| formula | symmetry | method | density of states within about 0.4 eV of the Fermi level [states/eV per atom] | energy of mixing from HfTi2Se6 and HfTi2Te6 in the P-31c structure [meV/atom] |
|---|---|---|---|---|
| monoclinic Ti2HfTe4Se2 | C2/c | rev-vdW-DF2 | 0.477 | 7.489 |